Task: estimate the r²SCAN result for Hf3Tc2In (P4/mmm).
Answer: elongation of the Wulff shape 1, equilibrium crystal shape (ECS) flatness 1.429, percentage of total facet area from the dominant form in the equilibrium morphology 29 %, Wulff-shape surface energy Σγ_hkl A_hkl/ΣA_hkl 2.00 J/m^2, energy of formation for a particle 5 nanometres in size -0.203 eV per atom and Wadell sphericity of the Wulff polyhedron 0.93